HSEsol gives Ga$_{\mathrm{Si}}$-P$_{\mathrm{Si}}$ in α-quartz SiO$_{2}$ (ground-state structure at each charge state q) (remark: the supercell may bias an open shell's anisotropy; not checked against measurements) a lowest diagonal component of the elastic dipole tensor in its principal axes, for charge state +1 and a Fermi level at the valence band edge (positive if it swells the crystal) of -6.4 eV, an intermediate principal component of the defect elastic dipole in charge state +1, Fermi energy at the valence-band maximum, positive for a defect that expands the host of 0.6 eV and a maximum principal elastic dipole, charge +1, E$_{F}$ − E$_{VBM}$ = 0 (positive for expansion) of 4.8 eV.

r²SCAN+rVV10 gives a substrate-free HfO$_{2}$ film 8 cation layers thick, cut parallel to the (100) plane of the tetragonal P42/nmc crystal (planes indexed using lattice constants 3.6, 3.6, 5.2 Å, after adsorption of 4 H$_{2}$O on each face of the 37 Å² cell) (remark: not checked against measurements; it may have no barrier to the lower form; some molecules are loosely bound and turn easily; sensitive to the arrangement of H; only metastable) a percentage change from bulk in the separation of cation layers 7 and 8 (labelled from the surface whose vacuum level is higher) of -10.9 %.